First-principles data

compound  space group  system  theory  remark  result
Sn2TiO4  P42/mbc  -  PBEsol  -  net spin moment 0.00 μ_B/atom
AlBeAgTe3  C2221  carriers: holes  HSE06 with spin-orbit coupling where it matters, averaged at 300 K, over all directions  -  ⟨m_h*⟩ (HSE06) 0.47 m_0
CuCrO2  R-3m  -  r²SCAN+U  -  net spin moment 0.00 μ_B/atom
AgLu7Ge4O20  P1  -  r2SCAN  -  calculated density 7.27 g/cm3; cohesive energy 6.10 eV per atom
ZnNi4Hf  F-43m  C_i  r2SCAN  -  E_b of one added C atom -1.95 eV; ΔV_rel(C_i) 7.5 Å3; ΔM_tot of the cell on adding one C atom 0.00 μB
SrLaGaTiO6  R3  (11-20) surface  r2SCAN  -  surface energy per unit area 1.28 J/m2
CaMg2N2  P-3m1  -  r2SCAN  -  calculated density 2.96 g/cm3; decomposition energy (negative if stable) -48 meV/atom; cohesive energy 4.00 eV per atom
PdK2Se2  C2/m  -  HSE06  -  calculated band gap 1.78 eV
NiCaSr  Cmcm  -  r2SCAN  the magnetic order is undecided  maximum on-site magnetic moment 0.20 μB; magnetization 0.00 T; magnitude of the spin polarization at the Fermi level 0.00 %; energy by which FM order is favored over the best competing order -1.4 meV per magnetic atom
Bi3Pd  P-3m1  -  r2SCAN  -  rigidity modulus 17 GPa; Young's modulus E 48 GPa
CrSi2N4  P63/mmc  -  r²SCAN+rVV10  -  net spin moment 0.00 μ_B/atom
MgGeTa2Mo2O12  Cmmm  -  r²SCAN+rVV10  -  net spin moment 0.00 μ_B/atom
ThTeSe  Pnma  elements: metals  r2SCAN  another defect is cheaper  lowest antisite pair formation energy 8.37 eV
WLa2O6  P212121  -  r²SCAN, of the electrons alone, at long wavelengths  -  birefringence 0.066; refractive index (RI) 2.071
Hg2Ta3C2  R-3m  -  r2SCAN  -  formation energy -0.35 eV per atom
TiSi2O6  P-1  -  HSE06  -  calculated band gap 5.09 eV